Computed values

- monoclinic AlAsO4 (space group #13), (010) facet: r²SCAN+rVV10 surface energy 1.4 J m-2
- orthorhombic ZnBa3O4 (space group #35), temperature: 1200: PET-MAD, by classical dynamics mean linear thermal expansion coefficient from 300 to 1200 K by molecular dynamics with a universal interatomic potential 24.6 ppm/K